Computed values

Formula & Case & Functional & Remark & Result \\
\hline
near-interfacial oxygen vacancy in the SiO₂/Si(111) system & site in the amorphous SiO₂ film, 2.5 Å off interface 2, CN = 2 (Si) & r2SCAN meta-GGA & one site in one model; one charge is only metastable; the same calculation in HSE06 missed its lab check & +2/0 trap level above the silicon valence band edge -1.13 eV \\
V_O near an interface of HfO₂/SiO₂/Si(001) & in HfO₂ (amorphous), distance 4.5 Å to the first SiO₂–HfO₂ boundary, interface 2, site with 3-fold hafnium coordination & r2SCAN meta-GGA & one site in one model; a metastable level in HSE06; the glass itself may hold the carrier; a nearby site is lower; a lower state of another sort isn't counted; not converged with the cell's size; the same calculation in HSE06 missed its lab check & +1/0 trap level above the silicon valence band edge 0.64 eV \\
a Si dangling bond (backed by two Si and one O) with Sb in place of the Si near the interface of HfO2 on Si(001) & 0.5 Å into the Si from interface 1, the upper (001) face of Si against HfO2 & HISS & one site in one model; the same calculation in HSE06 missed its lab check & 0/-2 trap level above the silicon valence band edge 1.41 eV \\
O vacancy with added NH near the interface of Si4O5N2 on Si(001) & a-Si₄O₅N₂ side of interface 1, d = 0.3 Å & TASK & one site in one model; one charge is only metastable; the passivant doesn't stay bonded at the defect; the same calculation in HSE06 missed its lab check & 0/-1 trap level above the silicon valence band edge 3.43 eV \\